AuBrCO [Pmn2<sub>1</sub>], in the CuCOBr lattice
functional: SOGGA11-X
computed smallest direct gap: 5.671 eV

AlBN2 [R3m], at 1.5 GPa
functional: SCAN0
computed smallest direct gap: 6.515 eV

carborundum [P3m1], biaxial ε<sub>∥</sub> = -1.5%, (11-20) plane
functional: hybrid DFT (HSE06)
computed smallest direct gap: 3.817 eV
energy relative to the unstrained cell: 8.651 meV/atom
mean in-plane stress, positive in tension: -9.158 GPa
experiment: unstrained SiC (cubic, F-43m): smallest direct gap 6.0 eV (300 K)

ScNaTe2 [P-3m1]
functional: evGW@r2SCAN
computed smallest direct gap: 3.148 eV

CaF<sub>6</sub>Pd [Fm-3m]
functional: HSE12s
computed smallest direct gap: 5.202 eV
shear modulus (Hill average): 24.18 GPa
Young's modulus (Hill average): 64.19 GPa
elastic constant C11: 156.9 GPa
elastic constant C12: 14.46 GPa
elastic constant C44: 9.31 GPa

F<sub>6</sub>GeLiRb [P312], under +1.2% shear between [0001] and [1-100]
functional: r2SCAN+D3(BJ)
computed smallest direct gap: 7.333 eV

ordered TiSn<sub>0.5</sub>Ge<sub>0.5</sub>O<sub>4</sub> [Cmmm]
functional: DSH
computed smallest direct gap: 4.033 eV

In2AlGaP3As [Cm]
functional: hybrid DFT (HSE06)
computed smallest direct gap: 1.767 eV

ordered In<sub>0.25</sub>Al<sub>0.75</sub>N [Amm2], -0.8% uniaxial deformation along [100]
functional: B1WC
computed smallest direct gap: 3.087 eV

CaHgI2 [R-3m], +3% biaxial strain in the (11-20) plane
functional: AM05
computed smallest direct gap: 3.464 eV

InB2N2P [I-4m2]
functional: hybrid DFT (HSE06)
computed smallest direct gap: 1.009 eV

Zn3PI3 [Pm]
functional: hybrid DFT (HSE06)
computed smallest direct gap: 3.030 eV

tetragonal scheelite bismuth orthovanadate, biaxial ε<sub>∥</sub> = +3%, (110) plane
functional: rev-vdW-DF2
computed smallest direct gap: 2.342 eV

ordered Ge<sub>0.25</sub>Si<sub>0.75</sub> [P-4m2], biaxial ε<sub>∥</sub> = -1.5%, (001) plane
functional: optPBE-vdW
computed smallest direct gap: 0.839 eV

In2GaAlSb3As [P1], +1% biaxial strain in the (001) plane
functional: hybrid DFT (HSE06)
computed smallest direct gap: 0.698 eV
energy relative to the unstrained cell: 1.466 meV/atom
mean in-plane stress, positive in tension: 0.833 GPa

SSe<sub>2</sub>Zn<sub>3</sub> [I-4m2], +2.4% (001) biaxial strain, out-of-plane dimension fixed
functional: B3LYP
computed smallest direct gap: 2.653 eV

Bi<sub>2</sub>CaO<sub>6</sub> [P-31m], in the SrBi<sub>2</sub>O<sub>6</sub> lattice
functional: DFT-PBEsol
computed smallest direct gap: 1.343 eV

PbS<sub>5</sub>Sr<sub>4</sub> [I4/mmm]
functional: hybrid DFT (HSE06)
computed smallest direct gap: 2.016 eV

F<sub>4</sub>LuS<sub>4</sub>Sc<sub>3</sub> [I4mm], biaxial ε<sub>∥</sub> = +2.25%, (110) plane
functional: r2SCAN+SOC
computed smallest direct gap: 1.044 eV

TiSiC2 [P3m1], -3% uniaxial strain along [0001]
functional: hybrid DFT (HSE06)
computed smallest direct gap: 1.766 eV
energy relative to the unstrained cell: 4.868 meV/atom
uniaxial stress, positive in tension: -3.983 GPa

AgIn2AsS2 [I-4m2], at 4 GPa
functional: r2SCAN+rVV10
computed smallest direct gap: 0.351 eV

ordered WS<sub>0.75</sub>Se<sub>1.25</sub> [P3m1]
functional: r2SCAN+rVV10+SOC
computed smallest direct gap: 0.511 eV

InAl2P3 [Pmn21], on the lattice of InAl2As3
functional: hybrid DFT (HSE06)
computed smallest direct gap: 2.054 eV

HfS<sub>6</sub>Se<sub>4</sub>Sn<sub>4</sub> [P3m1], biaxial ε<sub>∥</sub> = +0.75%, (0001) plane
functional: HSE06+D3(BJ)
computed smallest direct gap: 1.698 eV